Simulation summary

We ran r²SCAN on the Cu_Co + O_i defect complex in cubic cobalt (Fm-3m) (supercell of 108 sites, pair distance 3.95 Å, 1 shared host neighbour, O with 6 neighbouring Co) and found that its shortest O-Co distance is 1.92 Å.